compound; space group; case; method; remark; result
In2AlP3; Cmc2_1; (1 1 0) slab, thickness t = 11.9 Å; DFT (LDA); doubtful: it includes the strain energy of another functional's geometry; E_surf 0.8 J/m²
NiWO4; P2/c; Na substituting for W, 1 in 4; PBEsol+DMFT; not the ground state; "largest long-lived d-shell local moment in the paramagnetic state 1.004 μ_B; maximum short-time (τ = 0) d-shell moment 1.369 μ_B"
NiAl6; R-3; (0001) slab, thickness t = 11.2 Å; DFT-PBEsol; doubtful; density of states within about 0.2 eV of the Fermi energy 0.388 states/eV per atom
MgCd3Se4; P3m1; neutral cadmium monovacancy (site 2 of 3), 32-atom simulation cell; DFT-HSE06; doubtful; cell spin magnetic moment 2 μ_B
Sr2Au4Ga3Al; C222; -; DFT-HSE06; -; density of states within about 0.4 eV of the Fermi energy 0.372 states/eV per atom
Hf5NbPd4Al6; Amm2; -; DFT-r2SCAN; -; theoretical energy gap 0.0 eV
WRh3; P6_3/mmc; (10-11) slab, thickness t = 12.7 Å; DFT-r2SCAN; -; "avg. NN distance r_NN 2.594 Å; film thickness (nucleus to nucleus) 12.07 Å; minimum nearest-neighbour distance 2.446 Å"
Ta10Nb3; P-1; neutral niobium monovacancy (site 2 of 2), supercell of 26 atoms, under tantalum-rich conditions; DFT-HSE06; doubtful: it includes the strain energy of another functional's geometry; energy of formation 3.1 eV